* CaH4SeO6 [C2/c], substitutional S impurity at the O site (next to 2 H and 1 Se), 1-in-12 replacement: PBEsol median photon energy of the optical transitions 8.943 eV
* Cd2HfTiO6 [R3]: HSE06 median photon energy of the optical transitions 9.163 eV, mixing enthalpy with respect to R-3 CdHfO3 and R-3 CdTiO3 6.146 meV per atom
* Cu2SiSeTe2 [Cmc2_1]: r2SCAN median photon energy of the optical transitions 3.213 eV
* barium calcium aluminum oxide (BaCaAl4O8) [Pm]: HSE06 median photon energy of the optical transitions 13.92 eV, mixing enthalpy with respect to P21/m CaAl2O4 and P21/m BaAl2O4 35.76 meV per atom
* BaN3Br [P21/m]: HSE06+BSE median photon energy of the optical transitions 8.204 eV
* Ag2CdSnTeS2Se [Cm]: TASK median photon energy of the optical transitions 5.537 eV
* Au4SiGeO6 [P1]: HSE06 median photon energy of the optical transitions 7.414 eV
* AlInB8P6Sb4 [Pm]: HSE12s median photon energy of the optical transitions 5.433 eV